| compound | space group | case | theory | remark | result |
|---|---|---|---|---|---|
| ZnBe3Se4 | P-43m, no. 215 | substitutional Cu on the Zn site, substitution level 1/8 | HSE06 | - | total spin moment per cell 1 μ_B; largest local magnetic moment (spin contribution) 0.372 μ_B |
| orthorhombic MgSiN2 | - | substitutional Ge on the N site (site 2 of 2), substitution level 1/16 | mTASK | - | total spin moment per cell 0.994 μ_B; largest local magnetic moment (spin contribution) 0.377 μ_B |
| ZnCdMg2Te4 | Cm, no. 8 | substitutional Sb on the Te site (next to 2 Cd, 1 Mg and 1 Zn), substitution level 1/16 | HSE06 | doubtful | total spin moment per cell 0.500 μ_B; largest local magnetic moment (spin contribution) 0.202 μ_B |
| h-TiBaO3 | - | substitutional Ag on the Ti site (site 1 of 2), substitution level 1/6 | PBE0 | - | total spin moment per cell 1 μ_B; largest local magnetic moment (spin contribution) 0.349 μ_B |
| VScF6 | Fm-3m, no. 225 | neutral Sc antisite on the vanadium site, simulation box of 32 atoms | r2SCAN+rVV10 | - | total spin moment per cell 6 μ_B; largest local magnetic moment (spin contribution) 1.637 μ_B |
| AlFe2Ge | Fm-3m, no. 225 | substitutional Cr on the Fe site, substitution level 1/16 | TM | doubtful | total spin moment per cell 3.248 μ_B |
| CuNiWTi | P4mm, no. 99 | substitutional Zr on the Ti site, 25% Zr substitution | PBEsol | doubtful | total spin moment per cell 0.677 μ_B; largest local magnetic moment (spin contribution) 0.236 μ_B |
| LaO2 | Immm, no. 71 | substitutional Zr on the La site, substitution level 1/10 | LDA | - | total spin moment per cell 1 μ_B; largest local magnetic moment (spin contribution) 0.340 μ_B |
| BaFeS2O8 | P-3 | neutral Cu interstitial, 36-atom cell | r2SCAN+rVV10 | - | total spin moment per cell 11 μ_B; largest local magnetic moment (spin contribution) 3.325 μ_B |
| CrRbSe2 | R3m, no. 160 | neutral interstitial Cu atom, simulation box of 28 atoms | PBEsol | - | total spin moment per cell 22 μ_B; largest local magnetic moment (spin contribution) 2.890 μ_B |
| Ag2Ba2SeTeF2 | P4mm, no. 99 | substitutional Bi on the Se site, substitution level 1/4 | r2SCAN+D4 | doubtful | total spin moment per cell 0.333 μ_B; largest local magnetic moment (spin contribution) 0.080 μ_B |
| chalcopyrite InCuSe2 | I-42d, no. 122 | substitutional Fe on the Cu site, 25% Fe substitution | r²SCAN | - | total spin moment per cell 3.042 μ_B; largest local magnetic moment (spin contribution) 2.900 μ_B |
| ordered AlAs0.375Sb0.625 | Pm, no. 6 | neutral Al-site vacancy (site 4 of 6), simulation box of 64 atoms | TASK | doubtful: the moment doesn't fit the electron count, so bands are partly filled on this k-mesh | total spin moment per cell 1.254 μ_B; largest local magnetic moment (spin contribution) 0.231 μ_B |
| AlGa2As2Sb | Pm, no. 6 | neutral As-site vacancy (site 2 of 4), simulation box of 24 atoms | r²SCAN | doubtful: the moment doesn't fit the electron count, so bands are partly filled on this k-mesh | total spin moment per cell 0.851 μ_B; largest local magnetic moment (spin contribution) 0.067 μ_B |
| perovskite KVF3 | Pm-3m | Rb substituting for K, 1 in 8 | TM | not the ground state | total spin moment per cell 24 μ_B; largest local magnetic moment (spin contribution) 2.658 μ_B |
| In2Ba3O5Se | P4/mmm, no. 123 | substitutional Bi on the Se site, substitution level 1/4 | optB88-vdW | doubtful | total spin moment per cell 0.257 μ_B; largest local magnetic moment (spin contribution) 0.136 μ_B |
| keatite (SiO2) | P43212 | Fe substituting for Si (site 1 of 2), 1 in 12 | r²SCAN | - | total spin moment per cell 4 μ_B; largest local magnetic moment (spin contribution) 3.124 μ_B |
| TlAgGeF6 | P312, no. 149 | substitutional O on the F site, 5.56% O substitution | WC | - | total spin moment per cell 1 μ_B; largest local magnetic moment (spin contribution) 0.397 μ_B |
| In3PAs2 | P21 | neutral As vacancy (site 2 of 2), 24-atom cell | OFR2 | doubtful: the moment doesn't fit the electron count, so bands are partly filled on this k-mesh | total spin moment per cell 0.662 μ_B; largest local magnetic moment (spin contribution) 0.105 μ_B |
| ordered AlP0.5As0.5 | P-4m2, no. 115 | neutral As-site vacancy, simulation box of 32 atoms | r²SCAN | - | total spin moment per cell 0.999 μ_B; largest local magnetic moment (spin contribution) 0.044 μ_B |
| CrRbS2O8 | P-3, no. 147 | substitutional H on the O site (4-fold site), substitution level 1/24 | LDA | - | total spin moment per cell 10 μ_B; largest local magnetic moment (spin contribution) 3.275 μ_B |
| Cu2As2ClF9 | P1 | far pair | r2SCAN+rVV10 | not the ground state | total spin moment per cell 4 μ_B; largest local magnetic moment (spin contribution) 0.787 μ_B; pair binding energy (negative = bound) -0.109 eV |
| akimotoite (MgSiO3) | R-3 | Re substituting for Mg, 1 in 14 | PBEsol | - | total spin moment per cell 1 μ_B |
| NbLaBa2O6 | P21/c, no. 14 | neutral O-site vacancy (site 3 of 3), simulation box of 40 atoms | r2SCAN+rVV10 | doubtful: the moment doesn't fit the electron count, so bands are partly filled on this k-mesh | total spin moment per cell 1.021 μ_B; largest local magnetic moment (spin contribution) 0.111 μ_B |